First-principles data

An O atom (neighbours Zn at 1.96 Å (which has 4 O), Zn at 2.02 Å (3 O), Zn at 2.09 Å (4 O), In at 2.23 Å (6 O); 2.58 Å from the defect) at interstitial H (charge -1; as H on metal; nearest metals Zn at 1.6 Å, Zn at 1.7 Å, Zn at 2.7 Å, In at 2.9 Å and Zn at 3.2 Å) in amorphous ternary oxide containing indium and zinc in a mole ratio of 1 to 3 was studied in r²SCAN (remark: not checked against measurements; a learned potential made the glass; usually not the lowest form at this charge; includes a lasting rearrangement of the glass; without the cell's charged background, about 0.2 eV higher per unit of positive charge; with the core hole its sign may differ), where its initial-state O 1s binding energy relative to the average for oxygen in the defect-free film equals -0.24 eV and its initial-state contribution to the O 1s binding energy shift, referenced to the same atom with no defect present equals -0.46 eV.
Within r²SCAN, an O atom (bonded to 4 In; 2.92 Å from the defect) at an O vacancy with one H 2.5 Å away (charge -1; as H on metal; the missing O was bonded to 4 In; the metals nearest to the vacant site are In at 1.9 Å, In at 2.0 Å, In at 2.0 Å, In at 2.4 Å and In at 3.7 Å) in a-InGaZnO (In:Ga:Zn = 4:1:1) (remark: not checked against measurements; a learned potential made the glass; the structure isn't a minimum in HSE06; it may ionize in a larger cell; metals trap two of the electrons, and in HSE06 such forms are almost never as stable as charge +1; includes a lasting rearrangement of the glass; without the cell's charged background, about 0.2 eV higher per unit of positive charge; with the core hole its sign may differ) is found to have an initial-state O 1s binding energy relative to the average for oxygen in the defect-free film of 0.59 eV and an initial-state contribution to the O 1s binding energy shift, referenced to the same atom with no defect present of -0.13 eV.
An O atom (bonded to 2 Ga and 1 Zn; 3.09 Å from the defect) at interstitial H (charge -1; as a hydroxyl; nearest metals Ga at 2.5 Å, Zn at 2.5 Å, Zn at 2.5 Å, Ga at 3.0 Å and Ga at 3.0 Å) in amorphous ternary oxide containing gallium and zinc in a mole ratio of 2 to 1 was studied in r²SCAN (remark: not checked against measurements; a learned potential made the glass; metals trap two of the electrons; includes a lasting rearrangement of the glass; without the cell's charged background, about 0.2 eV higher per unit of positive charge; with the core hole its sign may differ), where its initial-state O 1s binding energy relative to the average for oxygen in the defect-free film equals -0.06 eV and its initial-state contribution to the O 1s binding energy shift, referenced to the same atom with no defect present equals 0.01 eV.
An O atom (neighbours Ga at 1.82 Å (which has 4 O), Ga at 1.86 Å (4 O), Ga at 2.03 Å (4 O); 2.49 Å from the defect) at an O vacancy holding two H (charge 0; as two H on metals; the missing O was bonded to 1 In, 2 Ga and 1 Zn; nearest metals Ga at 2.0 Å, Ga at 2.2 Å, In at 2.3 Å, Zn at 2.8 Å and Ga at 3.4 Å) in a-InGaZnO (In:Ga:Zn = 2:3:1) was studied in r²SCAN (remark: not checked against measurements; a learned potential made the glass; with the core hole its sign may differ), where its initial-state O 1s binding energy relative to the average for oxygen in the defect-free film equals 0.14 eV and its initial-state contribution to the O 1s binding energy shift, referenced to the same atom with no defect present equals -0.68 eV.
Within r²SCAN, an O atom (bonded to 1 In and 3 Zn; 3.47 Å from the defect) at an O vacancy (charge 0; the missing O was bonded to 3 Zn; nearest metals Zn at 1.6 Å, Zn at 1.7 Å, Zn at 2.1 Å, Zn at 3.0 Å and Zn at 3.0 Å) in a-InGaZnO (In:Ga:Zn = 1:1:4) (remark: not checked against measurements; a learned potential made the glass; with the core hole its sign may differ) is found to have an initial-state O 1s binding energy relative to the average for oxygen in the defect-free film of 0.18 eV and an initial-state contribution to the O 1s binding energy shift, referenced to the same atom with no defect present of -0.10 eV.
Within r²SCAN, an O atom (bonded to 1 In and 2 Ga; 3.29 Å from the defect) at interstitial H (charge +1; as a hydroxyl; nearest metals Ga at 2.5 Å, Zn at 2.5 Å, Zn at 2.6 Å, In at 2.8 Å and Ga at 3.0 Å) in a-InGaZnO (In:Ga:Zn = 1:2:1) (remark: not checked against measurements; a learned potential made the glass; without the cell's charged background, about 0.2 eV higher per unit of positive charge; with the core hole its sign may differ) is found to have an initial-state O 1s binding energy relative to the average for oxygen in the defect-free film of -0.11 eV and an initial-state contribution to the O 1s binding energy shift, referenced to the same atom with no defect present of 0.03 eV.
Within r²SCAN, an O atom (bonded to 1 In, 1 Ga and 1 Zn; 3.21 Å from the defect) at an O vacancy holding two H (charge +2; as one H on metal and a hydroxyl; the missing O was bonded to 1 In, 1 Ga and 2 Zn; nearest metals Zn at 1.9 Å, Zn at 2.0 Å, Ga at 2.2 Å, In at 2.4 Å and Ga at 3.5 Å) in amorphous In-Ga-Zn oxide (In:Ga:Zn = 1:4:1) (remark: not checked against measurements; a learned potential made the glass; the structure isn't a minimum in HSE06; without the cell's charged background, about 0.2 eV higher per unit of positive charge; with the core hole its sign may differ) is found to have an initial-state O 1s binding energy relative to the average for oxygen in the defect-free film of -0.32 eV and an initial-state contribution to the O 1s binding energy shift, referenced to the same atom with no defect present of 0.02 eV.
An O atom (bonded to 4 In; 3.49 Å from the defect) at an O vacancy (charge 0; the missing O was bonded to 1 In and 2 Zn; nearest metals Zn at 1.6 Å, Zn at 1.6 Å, In at 1.8 Å, In at 3.1 Å and In at 3.6 Å) in amorphous In-Zn oxide (In:Zn = 5:1) was studied in r²SCAN (remark: not checked against measurements; a learned potential made the glass; with the core hole its sign may differ), where its initial-state O 1s binding energy relative to the average for oxygen in the defect-free film equals -0.02 eV and its initial-state contribution to the O 1s binding energy shift, referenced to the same atom with no defect present equals -0.13 eV.
An O atom (bonded to 4 Zn; 3.45 Å from the defect) at an O vacancy (charge +2; the missing O was bonded to 1 Ga and 2 Zn; nearest metals Zn at 2.0 Å, Zn at 2.7 Å, Ga at 2.7 Å, Zn at 2.8 Å and Zn at 3.0 Å) in amorphous ternary oxide containing gallium and zinc in a mole ratio of 1 to 5 was studied in r²SCAN (remark: not checked against measurements; a learned potential made the glass; includes a lasting rearrangement of the glass; without the cell's charged background, about 0.2 eV higher per unit of positive charge; with the core hole its sign may differ), where its initial-state O 1s binding energy relative to the average for oxygen in the defect-free film equals 0.04 eV and its initial-state contribution to the O 1s binding energy shift, referenced to the same atom with no defect present equals 0.06 eV.
Within r²SCAN, an O atom (bonded to 3 Ga; 2.77 Å from the defect) at an O vacancy (charge +2; the missing O was bonded to 3 Ga; nearest metals Ga at 2.0 Å, Ga at 2.2 Å, Ga at 2.6 Å, Ga at 3.1 Å and Ga at 3.4 Å) in amorphous Ga2O3 (remark: not checked against measurements; a learned potential made the glass; without the cell's charged background, about 0.2 eV higher per unit of positive charge; with the core hole its sign may differ) is found to have an initial-state O 1s binding energy relative to the average for oxygen in the defect-free film of 0.55 eV and an initial-state contribution to the O 1s binding energy shift, referenced to the same atom with no defect present of 0.17 eV.
An O atom (bonded to 3 In and 1 Zn; 3.98 Å from the defect) at interstitial H (charge -1; as H on metal; nearest metals In at 1.9 Å, In at 2.0 Å, Zn at 2.9 Å, In at 3.1 Å and In at 3.1 Å) in amorphous ternary oxide containing indium and zinc in a mole ratio of 2 to 1 was studied in r²SCAN (remark: not checked against measurements; a learned potential made the glass; usually not the lowest form at this charge; without the cell's charged background, about 0.2 eV higher per unit of positive charge; with the core hole its sign may differ), where its initial-state O 1s binding energy relative to the average for oxygen in the defect-free film equals 0.10 eV and its initial-state contribution to the O 1s binding energy shift, referenced to the same atom with no defect present equals -0.04 eV.
Within r²SCAN, an O atom (bonded to 3 In; 2.89 Å from the defect) at interstitial H (charge -1; as H on metal; nearest metals In at 1.8 Å, In at 2.6 Å, In at 2.9 Å, In at 3.0 Å and In at 3.1 Å) in a-InGaZnO (In:Ga:Zn = 10:1:1) (remark: not checked against measurements; a learned potential made the glass; the structure isn't a minimum in HSE06; usually not the lowest form at this charge; without the cell's charged background, about 0.2 eV higher per unit of positive charge; with the core hole its sign may differ) is found to have an initial-state O 1s binding energy relative to the average for oxygen in the defect-free film of -0.52 eV and an initial-state contribution to the O 1s binding energy shift, referenced to the same atom with no defect present of 0.08 eV.
An O atom (bonded to 3 In and 1 Ga; 3.51 Å from the defect) at an O vacancy with one H 3.3 Å away (charge -1; as H on metal; the missing O was bonded to 2 In and 2 Zn; the metals nearest to the vacant site are In at 1.6 Å, Zn at 1.8 Å, Zn at 2.0 Å, Zn at 2.3 Å and Zn at 3.6 Å) in a-InGaZnO (In:Ga:Zn = 5:1:6) was studied in r²SCAN (remark: not checked against measurements; a learned potential made the glass; it may ionize in a larger cell; metals trap two of the electrons, and in HSE06 such forms are almost never as stable as charge +1; without the cell's charged background, about 0.2 eV higher per unit of positive charge; with the core hole its sign may differ), where its initial-state O 1s binding energy relative to the average for oxygen in the defect-free film equals 0.29 eV and its initial-state contribution to the O 1s binding energy shift, referenced to the same atom with no defect present equals -0.23 eV.
Within r²SCAN, an O atom (bonded to 3 Ga; 3.76 Å from the defect) at an O vacancy holding one H (charge +1; as H on metal; the missing O was bonded to 1 In and 2 Ga; nearest metals Ga at 1.9 Å, In at 2.3 Å, Ga at 2.8 Å, In at 3.5 Å and In at 3.6 Å) in amorphous In-Ga oxide (In:Ga = 1:1) (remark: not checked against measurements; a learned potential made the glass; without the cell's charged background, about 0.2 eV higher per unit of positive charge; with the core hole its sign may differ) is found to have an initial-state O 1s binding energy relative to the average for oxygen in the defect-free film of -0.22 eV and an initial-state contribution to the O 1s binding energy shift, referenced to the same atom with no defect present of -0.03 eV.
An O atom (bonded to 2 In and 1 Zn; to 2 In and 2 Zn without the defect; 3.10 Å from the defect) at interstitial H (charge +1; as a hydroxyl; nearest metals Zn at 2.5 Å, Zn at 2.5 Å, Zn at 2.6 Å, In at 2.7 Å and In at 3.2 Å) in amorphous In-Ga-Zn oxide (In:Ga:Zn = 2:1:3) was studied in r²SCAN (remark: not checked against measurements; a learned potential made the glass; includes a lasting rearrangement of the glass; without the cell's charged background, about 0.2 eV higher per unit of positive charge; with the core hole its sign may differ), where its initial-state O 1s binding energy relative to the average for oxygen in the defect-free film equals -0.45 eV and its initial-state contribution to the O 1s binding energy shift, referenced to the same atom with no defect present equals -0.29 eV.
An O atom (bonded to 2 In and 1 Ga; 3.56 Å from the defect) at interstitial H (charge -1; as H on metal; nearest metals Ga at 1.6 Å, In at 2.4 Å, In at 3.1 Å, In at 3.3 Å and Ga at 3.6 Å) in amorphous In-Ga oxide (In:Ga = 3:1) was studied in r²SCAN (remark: not checked against measurements; a learned potential made the glass; usually not the lowest form at this charge; includes a lasting rearrangement of the glass; without the cell's charged background, about 0.2 eV higher per unit of positive charge; with the core hole its sign may differ), where its initial-state O 1s binding energy relative to the average for oxygen in the defect-free film equals -0.06 eV and its initial-state contribution to the O 1s binding energy shift, referenced to the same atom with no defect present equals 0.13 eV.
An O atom (bonded to 1 In, 1 Ga and 1 Zn; 2.33 Å from the defect) at interstitial H (charge +1; as a hydroxyl; nearest metals Zn at 2.3 Å, In at 2.4 Å, In at 2.6 Å, In at 2.7 Å and In at 3.5 Å) in a-InGaZnO (In:Ga:Zn = 3:2:1) was studied in r²SCAN (remark: not checked against measurements; a learned potential made the glass; without the cell's charged background, about 0.2 eV higher per unit of positive charge; with the core hole its sign may differ), where its initial-state O 1s binding energy relative to the average for oxygen in the defect-free film equals 0.28 eV and its initial-state contribution to the O 1s binding energy shift, referenced to the same atom with no defect present equals 0.29 eV.
An O atom (bonded to 3 Ga; 3.95 Å from the defect) at interstitial H (charge +1; as a hydroxyl; nearest metals Ga at 2.4 Å, Ga at 2.4 Å, Ga at 2.8 Å, Ga at 3.0 Å and Ga at 3.1 Å) in amorphous ternary oxide containing gallium and zinc in a mole ratio of 5 to 1 was studied in r²SCAN (remark: not checked against measurements; a learned potential made the glass; without the cell's charged background, about 0.2 eV higher per unit of positive charge; with the core hole its sign may differ), where its initial-state O 1s binding energy relative to the average for oxygen in the defect-free film equals 0.14 eV and its initial-state contribution to the O 1s binding energy shift, referenced to the same atom with no defect present equals 0.31 eV.
Within r²SCAN, an O atom (bonded to 3 Ga; 3.43 Å from the defect) at an O vacancy holding one H (charge +1; as H on metal; the missing O was bonded to 3 Ga; nearest metals Ga at 1.6 Å, Ga at 2.8 Å, Ga at 2.9 Å, In at 3.1 Å and Ga at 3.5 Å) in amorphous ternary oxide containing indium and gallium in a mole ratio of 1 to 2 (remark: not checked against measurements; a learned potential made the glass; without the cell's charged background, about 0.2 eV higher per unit of positive charge; with the core hole its sign may differ) is found to have an initial-state O 1s binding energy relative to the average for oxygen in the defect-free film of 0.67 eV and an initial-state contribution to the O 1s binding energy shift, referenced to the same atom with no defect present of 0.28 eV.
Within r²SCAN, an O atom (bonded to 3 In; 3.52 Å from the defect) at an O vacancy with one H 4.2 Å away (charge -1; as H on metal; the missing O was bonded to 2 In and 1 Zn; the metals nearest to the vacant site are In at 1.6 Å, In at 1.8 Å, Zn at 2.2 Å, Zn at 2.6 Å and In at 3.4 Å) in underdense amorphous InGaZnO4 of density 5.24 g/cm³ (remark: not checked against measurements; a learned potential made the glass; metals trap two of the electrons, and in HSE06 such forms are almost never as stable as charge +1; without the cell's charged background, about 0.2 eV higher per unit of positive charge; with the core hole its sign may differ) is found to have an initial-state O 1s binding energy relative to the average for oxygen in the defect-free film of -0.12 eV and an initial-state contribution to the O 1s binding energy shift, referenced to the same atom with no defect present of 0.20 eV.